Computed values

molybdenum disilicide (I4/mmm, #139), (001) cleavage through a layer of substitutional N on Si sites, C11b structure, 2.44 N per nm² or 1 per 4 primitive cells of the plane, neutral cell, cut between atomic planes 1.33 Å apart, with Si outermost on both sides, with N on the relaxed surface after cleaving
functional: r2SCAN
partial charge on nitrogen from Bader analysis: -1.66 e
d_min(N-Si): 1.823 Å
signed perpendicular distance Δz of N above the outermost atom of the host: -0.86 Å